Calculated properties

* Cu(100), with half a layer of Cl in fourfold hollows (c(2×2)), MoO2Cl2 adsorbed, 1.01 nm² cell, gas at 10 Pa: transition-state theory on r2SCAN+rVV10 (remark: not checked against measurements) log10 of the equilibrium fractional coverage by the intact molecule, ignoring reactions (250 °C) -9.1
* clean Ru(0001), bis(cyclopentadienyl)cobalt adsorbed on a full inhibitor layer of acetic acid (bound by AcOH → C2H3O2* + ½ H2; 7.6 per nm²), less one molecule per cell,, 1.57 nm² periodic slab model: r2SCAN+rVV10 (remark: not checked against measurements) molecular adsorption energy (negative if bound) -0.45 eV
* bare TiN(100), Mo(CO)6 adsorbed on a full inhibitor layer of 1-octanethiol (bound by OctSH → C8H17S* + ½ H2; 5.6 per nm²), less one molecule per cell,, 1.78 nm² cell: rev-vdW-DF2//r2SCAN+rVV10 (remark: not checked against measurements; its electronic state is in doubt; the reference layer relaxed to a lower form) molecular adsorption energy (negative if bound) -0.44 eV
* amorphous SiO2 with 4.1 OH/nm², reaction Ru(PhEt)(Et-chd) → Ru(PhEt)* + Et-chd (Ru(PhEt)(Et-chd) = (1-ethyl-1,4-cyclohexadiene)(ethylbenzene)ruthenium) at a full inhibitor layer of (dimethylamino)trimethylsilane (bound by SiMe3(NMe2) + H* → SiC3H9* + C2H7N; 2.8 per nm²), supercell area 1.45 nm², p_gas = 10 Pa: transition-state theory on HSE06-D3(BJ)//r2SCAN+rVV10 (remark: not checked against measurements; a higher saddle may lie on the way; crowded by its periodic images; from a constrained structure, not a true saddle; one patch of a glass that a learned potential made; other bonds change too; the constraint may raise the top; the slab has a lower form; the true top may be higher; with estimated vibrations) log10 of the net rate per site in s⁻¹, ignoring competing reactions (150 °C) -40.7, log10 of the net rate per site in s⁻¹, ignoring competing reactions (250 °C) -33.4, log10 of the net rate per site in s⁻¹, ignoring competing reactions (350 °C) -28.3
* amorphous HfO2 with 6.7 OH/nm², Hf(NO3)4 adsorbed on a full inhibitor layer of (dimethylamino)trimethylsilane (bound by SiMe3(NMe2) + H* → SiC3H9* + C2H7N; 2.5 per nm²), 1.19 nm² periodic slab model: transition-state theory on rev-vdW-DF2//r2SCAN+rVV10 (remark: not checked against measurements; it binds more strongly between the inhibitors; one patch of a glass that a learned potential made; rates may be too high at low temperature; with estimated vibrations) log10 of the rate constant of molecular desorption in s⁻¹ (150 °C) 12.3
* amorphous MoO3 with 4.1 × 10¹⁴ OH/cm² (model of Mo native oxide), bis(cyclopentadienyl)ruthenium adsorbed, supercell area 1.46 nm², p_gas = 10 Pa: transition-state theory on HSE06-D3(BJ)//r2SCAN+rVV10 (remark: not checked against measurements; a structure isn't fully relaxed; an electron probably moves on adsorption; its electronic state is in doubt; one patch of a glass that a learned potential made; the adsorbed molecule is an ion) log10 of the equilibrium fractional coverage by the intact molecule, ignoring reactions (250 °C) -0.2
* bare W(110), reaction MoCl5 → MoCl4* + Cl* at a full inhibitor layer of CF3C2H4SH (bound by CF3C2H4SH → C3H4SF3* + ½ H2; 6.1 per nm²), 1.48 nm² cell, gas at 10 Pa: transition-state theory on optB88-vdW//r2SCAN+rVV10 (remark: not checked against measurements; an inhibitor lifts off the surface, over an unknown barrier; from a constrained structure, not a true saddle; includes a rearrangement of the surface; the final products' energy is unknown; the inhibitors move aside, over an unknown barrier; the top may be a constrained point on the way into the layer; with estimated vibrations) log10 of the net rate per site in s⁻¹, ignoring competing reactions (250 °C) -34.3, log10 of the net rate per site in s⁻¹, ignoring competing reactions (400 °C) -27.0, log10 of the net rate per site in s⁻¹, ignoring competing reactions (550 °C) -22.3
* Si0.5Ge0.5(100):OH,H with OH on Si and H on Ge in each dimer, alternating sides along the row, reaction Ge-H* + Ru(EtCp)2 → Ge-Ru(EtCp)* + EtCpH (Ru(EtCp)2 = bis(ethylcyclopentadienyl)ruthenium) at a full inhibitor layer of (dimethylamino)trimethylsilane (bound by SiMe3(NMe2) + H* → SiC3H9* + C2H7N; 3.3 per nm²), less one molecule per cell,, 1.22 nm² periodic slab model: r2SCAN+rVV10 (remark: not checked against measurements; one random arrangement of the alloy) reaction energy (from the separated reactants to the adsorbed products) 1.18 eV
* bare Co(0001), reaction Si(nPr)(OMe)3 → Si(nPr)(OMe)2* + OMe* (Si(nPr)(OMe)3 = trimethoxy(propyl)silane), 1.47 nm² cell: rev-vdW-DF2//r2SCAN+rVV10 (remark: not checked against measurements) reaction energy (from the separated reactants to the adsorbed products, with the surface annealed) -1.19 eV
* dimerized Si(100)-(2×1) slab bearing one OH per dimer along one side of the row and one H per dimer along the other, reaction Ru(dmbd)(CO)3 → Ru(dmbd)(CO)2* + CO (Ru(dmbd)(CO)3 = tricarbonyl(2,3-dimethylbutadiene)ruthenium), 1.18 nm² periodic slab model: optB88-vdW//r2SCAN+rVV10 (remark: not checked against measurements) reaction energy (from the separated reactants to the adsorbed products) 0.62 eV, reaction energy (from the separated reactants to the separated products) 0.75 eV, desorption energy of the gaseous product 0.14 eV
* hydroxylated monoclinic ZrO2(-111), with 4.5 bridging OH per nm², carrying the product of Ru(chd)(CO)3 → Ru(chd)(CO)2* + CO, reaction Ru(chd)(CO)2* + H2 → Ru(chd)(CO)(H2)* + CO, 1.33 nm² cell, gas at 10 Pa: transition-state theory on ωB97M-V//r2SCAN+rVV10 (remark: not checked against measurements) log10 of the net rate per site in s⁻¹, ignoring competing reactions (150 °C) -9.2, log10 of the net rate per site in s⁻¹, ignoring competing reactions (250 °C) -6.6, log10 of the net rate per site in s⁻¹, ignoring competing reactions (350 °C) -4.9, log10 of the net rate per site in s⁻¹, ignoring competing reactions (450 °C) -3.6
* non-crystalline Si3N4 with areal densities of 4.3 F and 4.3 NH per square nanometre, reaction Ru(EtCp)2 → Ru(EtCp)* + EtCp* (opening one of the surface's Si-N bonds; Ru(EtCp)2 = bis(ethylcyclopentadienyl)ruthenium), supercell area 1.16 nm², p_gas = 10 Pa: transition-state theory on HSE06-D3(BJ)//r2SCAN+rVV10 (remark: r2SCAN+rVV10 missed its lab check on sticking probabilities; crowded by its periodic images; its edge-sharing tetrahedra may be unusually reactive; one patch of a glass that a learned potential made; the product can fall back, so it assumes a further step that takes 1 s; the slab has a lower form; with estimated vibrations) log10 of the net rate per site in s⁻¹, ignoring competing reactions (150 °C) -34.3, log10 of the net rate per site in s⁻¹, ignoring competing reactions (250 °C) -30.4, log10 of the net rate per site in s⁻¹, ignoring competing reactions (350 °C) -27.7, log10 of the net rate per site in s⁻¹, ignoring competing reactions (450 °C) -25.7
* amorphous InGaZnO4 with 6.9 OH/nm², reaction Hf(MeCp)2Me(OMe) → Hf(MeCp)2(OMe)* + Me* (with one of the surface's OH pulled off it and onto the Hf in the product's settled form, so that the unit has no bond to the surface; Hf(MeCp)2Me(OMe) = methoxo(methyl)bis(methylcyclopentadienyl)hafnium), supercell area 1.16 nm², p_gas = 10 Pa: transition-state theory on rev-vdW-DF2//r2SCAN+rVV10 (remark: this method missed its lab check on sticking probabilities; one patch of a glass that a learned potential made; the slab has a lower form; with estimated vibrations) log10 of the rate constant of the reaction from the adsorbed state in s⁻¹ (250 °C) 6.6
* Ge(100)-(2×1) with two H per dimer, one on each dimer atom, reaction Ru(EtCp)2 → Ru(EtCp)* + EtCp* (with further changes of bonds; Ru(EtCp)2 = bis(ethylcyclopentadienyl)ruthenium), 1.28 nm² periodic slab model: r2SCAN+rVV10 (remark: this method missed its lab check on barriers; a lower path may exist; other bonds change too) activation barrier (from the adsorbed state) 3.20 eV, transition-state energy (relative to the separated reactants) 2.54 eV
* clean Rh(111), reaction MoO2Cl2 → MoOCl2* + O* at a full inhibitor layer of butanethiol (bound by BuSH → C4H9S* + ½ H2; 7.0 per nm²), 0.99 nm² periodic slab model: rev-vdW-DF2//r2SCAN+rVV10 (remark: not checked against measurements; an inhibitor lifts off the surface, over an unknown barrier; from a constrained structure, not a true saddle; includes a rearrangement of the surface; its electronic state is in doubt; r2SCAN+rVV10's magnetism here may be an artefact; the inhibitors move aside, over an unknown barrier) transition-state energy (relative to the separated reactants) 4.99 eV, activation barrier (from the adsorbed state) 5.41 eV, shift of the transition-state energy by the inhibitor (inhibited less uninhibited surface, each at its best site) 6.07 eV
* bare C54-TiSi2(001), H2 adsorbed on a full inhibitor layer of acetic acid (bound by AcOH → C2H3O2* + H*; 3.2 per nm²), 1.57 nm² cell: r2SCAN+rVV10 (remark: the slab has a lower form) shortest distance from the molecule's H to the surface's O 2.62 Å, net Bader charge of the adsorbed molecule -0.01 e
* clean Mo(110), (cyclopentadienyl)indium adsorbed on a full inhibitor layer of aniline (bound by aniline → C6H6N* + ½ H2; 2.6 per nm²), 1.54 nm² periodic slab model: optB88-vdW//r2SCAN+rVV10 (remark: not checked against measurements) molecular adsorption energy (negative if bound) -0.63 eV
* amorphous Al2O3 with 7.2 OH per nm², reaction GaCl3 → GaCl2* + Cl* at a full inhibitor layer of aniline (bound by aniline + OH* → C6H6N* + H2O; 4.5 per nm²), less one molecule per cell,, 1.11 nm² cell: r2SCAN+rVV10 (remark: not checked against measurements; one patch of a glass that a learned potential made; the slab has a lower form; the top may be a constrained point on the way into the layer) transition-state energy (relative to the separated reactants) -0.96 eV, shift of the transition-state energy by the inhibitor (inhibited less uninhibited surface, each at its best site) 0.86 eV
* hydroxylated hexagonal La2O3(0001) (10.0 OH/nm²), reaction O-H* + MoO2Cl2 → O-MoOCl2(OH)*, 1.20 nm² periodic slab model: optB88-vdW//r2SCAN+rVV10 (remark: r2SCAN+rVV10 missed its lab check on barriers; a higher saddle may lie on the way; includes a surface proton's move; other bonds change too; the saddle may be that of another motion; the slab has a lower form; the surface has many forms, and lower ones may exist) activation barrier (from the adsorbed state) 0.87 eV
* clean Pt(111), HfCl4 adsorbed on a full inhibitor layer of pyridine (bound by pyridine → C5H4N* + ½ H2; 4.2 per nm²), 1.67 nm² periodic slab model: transition-state theory on r2SCAN+rVV10 (remark: not checked against measurements; with estimated vibrations) Arrhenius activation energy of molecular desorption (250 °C) 0.54 eV, log10 of the prefactor of molecular desorption in s⁻¹ (250 °C) 17.2, log10 of the rate constant of molecular desorption in s⁻¹ (150 °C) 10.8, log10 of the rate constant of molecular desorption in s⁻¹ (250 °C) 12.0, log10 of the rate constant of molecular desorption in s⁻¹ (350 °C) 12.8